When Ti₄Nb₄Rh (I4/mmm) is calculated with PET-MAD-S 1.6 (machine-learned potential) (remark: doubtful: the cell is unstable against strain in DFT), the Hill shear modulus is 36.24 GPa, the Hill-averaged Young's modulus is 99.73 GPa, the C11 is 189.1 GPa, the C12 is 107.7 GPa, the C13 is 103.2 GPa and the C33 is 198.5 GPa.
We ran PET-OMat-S (machine-learned potential) on TiNi₄P₂ (P4₂/mnm) and found that its Hill shear modulus is 71.53 GPa, its Hill-averaged Young's modulus is 190.9 GPa, its C11 is 267.6 GPa, its C12 is 140.4 GPa, its C13 is 163.3 GPa and its C33 is 262.8 GPa.
We ran SevenNet-l3i5 (machine-learned potential) on YRu4As12 (Im-3) and found that its Hill shear modulus is 27.86 GPa, its Hill-averaged Young's modulus is 77.23 GPa, its C11 is 163.8 GPa, its C12 is 87.54 GPa, its C44 is 22.54 GPa and its maximum zone-centre phonon frequency ω_max of the modelled cell is 268.3 cm⁻¹.
When Ni₄Bi₂Sb₂AsP₃ (P1) is calculated with PET-OMat-S (machine-learned potential), the Hill shear modulus is 41.19 GPa, the Hill-averaged Young's modulus is 109.0 GPa, the maximum zone-centre phonon frequency ω_max of the modelled cell is 298.3 cm⁻¹, the mixing energy relative to Ni₂BiSbAs₂ and Ni₂BiSbP₂ in the P21 structure is 8.337 meV atom⁻¹, the Poisson's ratio (Hill) is 0.323 and the polycrystalline longitudinal sound velocity is 4.378 km/s.
When Cd₂Mg₅ZnTe₈ (Amm2) is calculated with PET-OMat-S (machine-learned potential), the Hill shear modulus is 12.77 GPa, the Hill-averaged Young's modulus is 34.14 GPa, the maximum zone-centre phonon frequency ω_max of the modelled cell is 261.5 cm⁻¹, the mixing energy relative to CdZn₃Te₄ and CdMg₃Te₄ in the Pmm2 structure is 4.011 meV atom⁻¹, the Poisson's ratio (Hill) is 0.336 and the polycrystalline longitudinal sound velocity is 3.458 km/s.
When ordered GaP₀.₅Sb₀.₅ (Pmc2₁) is calculated with PBEsol, the Hill shear modulus is 39.23 GPa, the Hill-averaged Young's modulus is 98.13 GPa, the Poisson's ratio (Hill) is 0.251, the H_V (empirical estimate) is 5.924 GPa, the polycrystalline longitudinal sound velocity is 4.826 km/s and the speed of sound (shear waves, polycrystal) is 2.784 km/s.
We ran PBEsol on K₂MnH₆ (Fm3̄m) and found that its Hill shear modulus is 8.84 GPa, its Hill-averaged Young's modulus is 22.35 GPa, its C11 is 27.56 GPa, its C12 is 9.90 GPa, its C44 is 8.85 GPa and its largest atomic spin magnetic moment is 2.485 μ_B.
When K4AgCl5 (I4) is calculated with PET-MAD-S 1.6 (machine-learned potential), the Hill shear modulus is 10.32 GPa, the Hill-averaged Young's modulus is 26.61 GPa, the C11 is 44.77 GPa, the C12 is 16.33 GPa, the C13 is 7.24 GPa and the C33 is 40.44 GPa.
We ran MACE-MPA-0 (machine-learned potential) on Hf6CoZn2 (P-62m) and found that its Hill shear modulus is 41.15 GPa, its Hill-averaged Young's modulus is 109.4 GPa, its C11 is 159.6 GPa, its C12 is 81.99 GPa, its C13 is 86.50 GPa and its C33 is 133.5 GPa.
We ran PBEsol on BaAuO₂ (P6₃/mmc) and found that its Hill shear modulus is 10.83 GPa, its Hill-averaged Young's modulus is 30.39 GPa, its C11 is 64.61 GPa, its C12 is 36.74 GPa, its C13 is 45.69 GPa and its C33 is 97.49 GPa.
When V₈Ir (I4/mmm) is calculated with SevenNet-l3i5 (machine-learned potential), the Hill shear modulus is 48.08 GPa, the Hill-averaged Young's modulus is 132.8 GPa, the C11 is 232.2 GPa, the C12 is 161.0 GPa, the C13 is 163.2 GPa and the C33 is 239.7 GPa.
We ran SevenNet-l3i5 (machine-learned potential) on Sc3MgO (Pm-3m) and found that its Hill shear modulus is 37.27 GPa, its Hill-averaged Young's modulus is 99.55 GPa, its C11 is 139.3 GPa, its C12 is 81.85 GPa, its C44 is 44.38 GPa and its Poisson's ratio (Hill) is 0.336.